Computed values

| compound | case | functional | remark | result |
|---|---|---|---|---|
| InGaZnO4 quenched into the amorphous state at 270 K ps⁻¹ | O atom (neighbours Zn at 1.87 Å (which has 4 O), Zn at 1.94 Å (5 O), Zn at 2.01 Å (5 O), Ga at 2.06 Å (4 O); 3.72 Å from the defect) at interstitial H (charge -1; as H on metal; nearest metals Ga at 1.7 Å, In at 2.3 Å, Ga at 2.5 Å, Ga at 2.6 Å and Zn at 3.1 Å) | HSE06 on r²SCAN geometries | such values missed their lab check; a learned potential made the glass; usually not the lowest form at this charge | ¹⁷O C_Q -1.92 MHz; EFG tensor asymmetry 0.35 |
| single Zn atom on free-standing graphene with an O-doped divacancy (4 rim C atoms replaced by O) | adsorption site, 70-atom periodic sheet | r²SCAN+rVV10 | - | work function on the side with the atom 4.06 eV |
| a-Ga-Zn-O (cation ratio Ga:Zn = 2:1) | O atom (bonded to 3 Ga at 1.89 to 1.96 Å), quenched structure 2, no defects | DFT-r2SCAN | such values missed their lab check; a learned potential made the glass | ¹⁷O C_Q 4.36 MHz; EFG tensor asymmetry 0.42 |
| wurtzite AlN alloyed with Zn and Hf at 4.17% and 4.17% of the cation sites, respectively | zero external stress, random alloy modelled by one Al44Zn2Hf2N48 SQS | DFT-HSE06 | - | static dielectric constant perpendicular to c at fixed strain 8.07; static k value along c at fixed strain 9.85 |